crystal, space group, case, method, remark, result
ScTiO (110) surface, No. 129, 8.9 Å film, HSE06, -, average DOS within approximately ±0.2 eV of the Fermi level 0.490 states/eV per atom
CaNi4Si6 (001) surface, No. 121, 12.6 Å film, r²SCAN+rVV10, -, average DOS within approximately ±0.2 eV of the Fermi level 0.322 states/eV per atom
TiNb2Mo6 (010) surface, No. 2, 13.3 Å film, mTASK, -, average DOS within approximately ±0.2 eV of the Fermi level 0.702 states/eV per atom
Hf2PtGe2 (010) surface, No. 12, 8.1 Å film, r2SCAN, -, average DOS within approximately ±0.2 eV of the Fermi level 0.638 states/eV per atom
Zn2ZrGe2 (001) surface, No. 63, 9.5 Å film, r2SCAN, -, average DOS within approximately ±0.2 eV of the Fermi level 0.441 states/eV per atom
BaPdAgZn, R3m, "(11-20) surface, 4.5 Å film", PBEsol, -, average DOS within approximately ±0.2 eV of the Fermi level 0.469 states/eV per atom
La3Al2Sn2, No. 71, -, r²SCAN+SOC, -, average DOS within approximately ±0.2 eV of the Fermi level 0.872 states/eV per atom
Ca2N, -, "(11-20) film, about 7 Å thick, with Ba for the outermost Ca", r2SCAN, -, average DOS within approximately ±0.2 eV of the Fermi level 0.404 states/eV per atom
YNbSi, P4/nmm, "(100) surface, 11.9 Å film", SOGGA, -, average DOS within approximately ±0.2 eV of the Fermi level 1.026 states/eV per atom
Co2PdAl3 (110) surface, No. 123, 7.9 Å film, r2SCAN, -, average DOS within approximately ±0.2 eV of the Fermi level 0.324 states/eV per atom; spin polarization P close to the Fermi level -15.64 %; maximum site-projected spin moment 1.179 μB
TaWMo2, P4/mmm, -, HSE06, -, average DOS within approximately ±0.2 eV of the Fermi level 0.377 states/eV per atom; mean carrier speed at the Fermi energy 8.023 10⁵ m/s
Ag3BiTe4 (010) surface, No. 31, 15.5 Å film, MS-B86bl, -, average DOS within approximately ±0.2 eV of the Fermi level 0.521 states/eV per atom
NiAl2, No. 12, -, PBEsol, -, average DOS within approximately ±0.2 eV of the Fermi level 0.418 states/eV per atom
Hf2IrCo2, -, "(100) film, about 10 Å thick (on the ordered crystal's own axes), with Ru for the outermost Co", PBEsol, -, average DOS within approximately ±0.2 eV of the Fermi level 0.965 states/eV per atom
RhPt (10-11) surface, No. 166, 9.4 Å film, rMS-RPBEl, -, average DOS within approximately ±0.2 eV of the Fermi level 1.711 states/eV per atom
Sc4CNO2 (100) surface, No. 139, 4.5 Å film, HISS, doubtful, average DOS within approximately ±0.2 eV of the Fermi level 0.374 states/eV per atom
TiNbMnRu, No. 216, -, HISS, -, average DOS within approximately ±0.2 eV of the Fermi level 0.205 states/eV per atom; mean carrier speed at the Fermi energy 4.978 10⁵ m/s
TaPd5Al4 (110) surface, No. 123, 4.2 Å film, HSE06, doubtful, average DOS within approximately ±0.2 eV of the Fermi level 0.307 states/eV per atom
Pd6AgZn2, No. 69, -, SOGGA, -, average DOS within approximately ±0.2 eV of the Fermi level 0.571 states/eV per atom
Fe5Co2Pt2Ni (110) surface, No. 99, 5.7 Å film, r2SCAN, doubtful, average DOS within approximately ±0.2 eV of the Fermi level 0.551 states/eV per atom; spin polarization P close to the Fermi level -57.25 %
YHf2Zr3N6 (100) surface, No. 12, 20.6 Å film, r2SCAN, -, average DOS within approximately ±0.2 eV of the Fermi level 0.298 states/eV per atom
SrMoNiP2 (100) surface, No. 119, 7.8 Å film, BLYP, -, average DOS within approximately ±0.2 eV of the Fermi level 0.535 states/eV per atom
WMoSi2, P4mm, -, optB86b-vdW, -, average DOS within approximately ±0.2 eV of the Fermi level 0.326 states/eV per atom; mean carrier speed at the Fermi energy 4.207 10⁵ m/s
TaCoTe2, No. 14, "sheet, 1 layer", LDA, -, average DOS within approximately ±0.2 eV of the Fermi level 0.603 states/eV per atom
V2MoMn, -, "(110) film, about 8 Å thick, with Co for the outermost Mn", PBEsol, doubtful, average DOS within approximately ±0.2 eV of the Fermi level 0.988 states/eV per atom
Hf2Zn3, -, "(001) film, about 8 Å thick, with In for the outermost Zn", PBEsol, -, average DOS within approximately ±0.2 eV of the Fermi level 0.685 states/eV per atom
TaAsTe (001) surface, No. 71, 19.3 Å film, PBEsol, -, average DOS within approximately ±0.2 eV of the Fermi level 0.603 states/eV per atom
Ca3Zn (010) surface, No. 62, 14.9 Å film, vdW-DF-cx, -, average DOS within approximately ±0.2 eV of the Fermi level 0.988 states/eV per atom
ScAuIn, P-6m2, "(11-20) surface, 11.6 Å film", MGGAC, -, average DOS within approximately ±0.2 eV of the Fermi level 0.797 states/eV per atom
La2Pd2Sn, P4/mbm, "(100) surface, 11.7 Å film", r²SCAN+SOC, -, average DOS within approximately ±0.2 eV of the Fermi level 0.526 states/eV per atom
Ca2Pt2Pd2P3 (100) surface, No. 119, 4.1 Å film, HSE06, -, average DOS within approximately ±0.2 eV of the Fermi level 0.375 states/eV per atom
BaCu4P2, C2/m, "(110) surface, 11.4 Å film", r2SCAN, -, average DOS within approximately ±0.2 eV of the Fermi level 0.316 states/eV per atom